bare Mo(110) surface, surface Mo atom (bonded to 10 Mo, and to Cl of the adsorbate; level with the adsorbate-free surface's top heavy atom; one of 7 alike) beside reacted Si2Cl6 (split into 2 × ClSi (on Mo) and 4 × Cl (on Mo)), surface concentration Γ = 0.89 nm⁻² by r2SCAN on r2SCAN+rVV10 geometries (remark: other products may be lower) => Mo Bader charge (ground state) 0.16 e, atoms-in-molecules (AIM) charge on Mo with the core vacancy present and its charge counted -0.26 e, peak-to-peak variation of the initial-state molybdenum 3d5/2 shift among like atoms 0.09 eV